Computed values

In-Ga-Zn oxide (amorphous, 1:3:2 metal atomic ratio), O atom (bonded to 1 In and 2 Ga; 3.35 Å from the defect) at an O vacancy holding one H (charge -1; as H on metal; the missing O was bonded to 2 In and 1 Ga; nearest metals In at 1.4 Å, In at 1.8 Å, Ga at 2.3 Å, Zn at 3.4 Å and Zn at 3.4 Å) by DFT (r2SCAN) (remark: such values missed their lab check; a learned potential made the glass; metals trap two of the electrons, and in HSE06 such forms are almost never as stable as charge +1) → NQCC C_Q for ¹⁷O 5.38 MHz, quadrupole asymmetry parameter η 0.41